[r2SCAN+SOC] Cu2CdGeSe2Te2 (space group Fmm2), substitutional Bi impurity at the Te site (Bi_Te), 1 in 8 (remark: doubtful: it includes the strain energy of another functional's geometry): substitution energy = 1.3 eV
[LDA] LiNb3O8 (space group Cm), substitutional Pb impurity at the Li site (Pb_Li), 1 in 4 (remark: doubtful: it includes the strain energy of another functional's geometry): substitution energy = 3.0 eV
[HSE06] AgCuHgGeS4 (space group I-4), substitutional Pt impurity at the Cu site (Pt_Cu), 1 in 4 (remark: doubtful): substitution energy = 2.0 eV
[optB88-vdW] Au4Cu4Ge (space group I4/mmm), substitutional Ga impurity at the Au site (Ga_Au), 1 in 12 (remark: doubtful: it includes the strain energy of another functional's geometry): substitution energy = -0.2 eV
[MACE-MPA-0 (machine-learned potential)] hcp Ru, substitutional Au dopant (Au_Ru), 1 in 36: substitution energy = 1.5 eV
[TM] thortveitite (Sc2Si2O7) (space group C2/m), Bi substituting for Si, 1 in 8 (remark: doubtful: it includes the strain energy of another functional's geometry): substitution energy = 7.9 eV
[rev-vdW-DF2] TaMoN (space group P4/nmm), In substituting for Mo, 1 in 8 (remark: doubtful: it includes the strain energy of another functional's geometry): substitution energy = 2.8 eV
[r2SCAN+SOC] MgRhPdZn (space group F-43m), substitutional In impurity at the Mg site (In_Mg), 1 in 8 (remark: doubtful): substitution energy = 0.1 eV
[r²SCAN] zircon-type LuVO4 (space group I41/amd), substitutional Nb impurity at the Lu site (Nb_Lu), 1 in 6: substitution energy = 4.9 eV
[r²SCAN] Ca2Pt3AuGe4 (space group C222), substitutional In impurity at the Ge site (In_Ge) (site 1 of 3), 1 in 12: substitution energy = 0.0 eV
[PBEsol] In7AsSb6 (space group I-4m2), substitutional Hg impurity at the In site (Hg_In) (site 2 of 4), 1 in 14: substitution energy = 0.6 eV
[r2SCAN+SOC] Nb5S4 (space group I4/m), substitutional Cl impurity at the S site (Cl_S), 1 in 12 (remark: doubtful: it includes the strain energy of another functional's geometry): substitution energy = 1.4 eV